Calculated properties

A C atom (bonded to 3 H and N; one of 2 alike) of intact adsorbed SiMe3(NMe2) on bare Ir(111) (coverage 0.98 per nm²) was studied in PBEsol ΔSCF on r2SCAN+rVV10 geometries (remark: not checked against measurements), where its shift in carbon 1s binding energy, after adding the work function of the surface without adsorbate, from that of C bonded to 3 H and one N in N,N-dimethyltrimethylsilylamine vapour equals -0.47 eV.